When TcWCsO5F (Imma) is calculated with r2SCAN+U, the maximum atomic magnetic moment μ_max is 1.56 Bohr magnetons, the saturation magnetization is 0.00 T and the energy by which FM order is favored over the best competing order is -23 meV per magnetic atom. When In4Ba6NOF25 (Pm) is calculated with DFT-HSE06, the computed direct band gap is 3.12 eV. When Sn4Mn9Nb5TiGe (I-4) is calculated with DFT-r2SCAN, the maximum atomic magnetic moment μ_max is 3.44 Bohr magnetons, the saturation magnetization is 0.91 T, the magnitude of the spin polarisation P at the Fermi energy is 17 % and the energy by which FM order is favored over the best competing order is 68 meV per magnetic atom. Experiment gives CuFe2O4 (tetragonal spinel, I41/amd) a saturation magnetisation of 0.17 T (298 K, slow cooled). When inverse spinel copper(II) ferrite (Imma) is calculated with r2SCAN+U, the maximum atomic magnetic moment μ_max is 3.95 Bohr magnetons, the saturation magnetization is 0.16 T and the energy by which FM order is favored over the best competing order is -188 meV per magnetic atom. When CoFe3BaKAs4 (Ccc2) is calculated with DFT-r2SCAN, the bulk elastic modulus is 49 GPa. We ran r2SCAN+rVV10 on AgSbSe2 (R-3m) and found that its magnetic moment per atom is 0.00 μ_B/atom. We ran DFT-r2SCAN on the (20-21) surface of BaMnO3 (P-6m2) (remark: may be polar) and found that its surface energy per unit area is 1.10 J m-2. When CrV8Hf3 (P3m1) is calculated with DFT-r2SCAN, the magnetic moment per atom is 0.36 μ_B/atom. When ScBiTe3 (R3m) is calculated with r2SCAN+rVV10, the calculated density is 6.55 g/cm^3, the formation energy ΔEcp relative to the most competing phases is 23 meV per atom and the cohesive energy per atom is 3.69 eV/atom. When PdRuFe2P4 (P63/mmc) is calculated with r2SCAN+rVV10, the calculated density is 6.98 g/cm^3, the formation energy ΔEcp relative to the most competing phases is 393 meV per atom, the cohesive energy per atom is 4.56 eV/atom and the density of states at the Fermi level is 0.44 per eV per atom. When Rh5As2 (R-3) is calculated with r2SCAN+rVV10, the ΔHf is -0.32 eV/atom. When the (100) facet of V5O12 (I-4) is calculated with DFT-r2SCAN, the surface energy per unit area is 0.43 J m-2. When CaSn8 (R-3m) is calculated with DFT-r2SCAN, the calculated density is 5.35 g/cm^3, the formation energy ΔEcp relative to the most competing phases is 40 meV per atom, the cohesive energy per atom is 3.27 eV/atom and the density of states at the Fermi level is 0.05 per eV per atom. When ZnHfRuO6 (P-31c) is calculated with DFT-r2SCAN, the maximum atomic magnetic moment μ_max is 1.13 Bohr magnetons, the saturation magnetization is 0.23 T, the magnitude of the spin polarisation P at the Fermi energy is 100 % and the energy by which FM order is favored over the best competing order is 11 meV per magnetic atom. We ran r2SCAN with independent particles and G0W0's gap, where absorption reaches 1 per μm on Zn2TeSe (P-4m2) (gap: G0W0, wavelength: 480, thickness: 500) and found that its threshold energy hν for an absorption coefficient of 1 per micron is 2.34 eV. We ran HSE06+D3 on GeSb2Se5 (P21/m) and found that its ΔHf is -0.27 eV/atom. We ran the learned potential PET-OMATPES, at its own relaxed structure and not DFT's on SnMnO4 (Pbcn) and found that its MLIP-relaxed volume is 10.53 A^3/atom, its MLIP formation energy (MLIP-relaxed structures) is -1.855 eV/atom and its MLIP energy above competing phases (MLIP-relaxed structures) is 77 meV per atom. When MgAgAs (Pnma) is calculated with r2SCAN+rVV10, the ΔHf is -0.32 eV/atom. Experimentally, ThC (Fm-3m) has a formation enthalpy of -29.6 kcal/mol (298.15 K, combustion calorimetry). When thorium(IV) carbide (ThC) (P-3m1) is calculated with DFT-PBEsol, the ΔHf is -0.24 eV/atom. When Sn2GeAs4 (C2/m) is calculated with r2SCAN+rVV10, the average volume per atom is 27.6 A^3/atom. When Ba4TiNb3O12 (Im-3m) is calculated with DFT-r2SCAN, the magnetic moment per atom is 0.00 μ_B/atom. When TiBa4As4 (P-43n) (gap: HSE06, wavelength: 589, thickness: 500) is calculated with r2SCAN with independent particles and HSE06's gap, the variation of the optical absorption onset with polarisation is 0.00 eV, the linear absorption coefficient at a wavelength of 589 nm is 24.41 per μm, the theoretical maximum solar cell efficiency for a film 500 nm thick is 29.4 % and the electronic contribution to the relative permittivity at the independent-particle level is 8.42. We ran DFT-r2SCAN on CuBiBaF7 (Pna21) (remark: the magnetic order is undecided) and found that its maximum atomic magnetic moment μ_max is 0.76 Bohr magnetons, its saturation magnetization is 0.00 T and its energy by which FM order is favored over the best competing order is 0.0 meV per magnetic atom. When Y2IrSe5 (C2) is calculated with r2SCAN+rVV10, the calculated density is 7.15 g/cm^3, the formation energy ΔEcp relative to the most competing phases is 231 meV per atom, the cohesive energy per atom is 5.02 eV/atom and the density of states at the Fermi level is 0.18 per eV per atom. When TiScCN (R3m) is calculated with DFT-r2SCAN, the shear modulus G is 173 GPa and the tensile modulus is 414 GPa. When Mn3Si4O12 (P-1) is calculated with r2SCAN+U+rVV10, the bulk elastic modulus is 76 GPa. When the (21-30) surface of Cr2Mn (P-3m1) is calculated with r2SCAN+rVV10, the vacuum work function is 4.44 eV. We ran DFT-r2SCAN on the (105) surface of Ti3W5Co2 (P4/mmm) and found that its vacuum work function is 4.57 eV. We ran r2SCAN+U on TiInF6 (P-1) (remark: the magnetic order is undecided) and found that its maximum atomic magnetic moment μ_max is 0.72 Bohr magnetons, its saturation magnetization is 0.10 T and its energy by which FM order is favored over the best competing order is 0.0 meV per magnetic atom. When Mn2Rb7I11 (C2/c) is calculated with r2SCAN+U+rVV10, the shear modulus G is 6 GPa and the tensile modulus is 14 GPa. When the (001) facet of scheelite zirconium orthogermanate is calculated with DFT-r2SCAN, the surface energy per unit area is 1.14 J m-2. When TiHfSrBaO6 (F-43m) is calculated with DFT-r2SCAN, the magnetic moment per atom is 0.00 μ_B/atom.